[r²SCAN and r²SCAN+rVV10] MgAl2Te3Se [P1] (remark: signs depend on the cell's orientation): ions' part of the Pockels coefficient (r41) = 0.25 pm/V, ions' part of the Pockels coefficient (r52) = 0.24 pm/V, ions' part of the Pockels coefficient (r63) = -0.08 pm/V, ions' part of the Pockels coefficient (r23) = 0.06 pm/V, ions' part of the Pockels coefficient (r51) = -0.05 pm/V, ions' part of the Pockels coefficient (r13) = 0.03 pm/V
[r2SCAN] Ag2Al2Se3S [C2] (remark: signs depend on the cell's orientation): ions' part of the Pockels coefficient (r43) = -1.03 pm/V, ions' part of the Pockels coefficient (r12) = 1.06 pm/V, ions' part of the Pockels coefficient (r61) = 0.82 pm/V, ions' part of the Pockels coefficient (r32) = -0.59 pm/V, ions' part of the Pockels coefficient (r63) = -0.62 pm/V, ions' part of the Pockels coefficient (r52) = -0.45 pm/V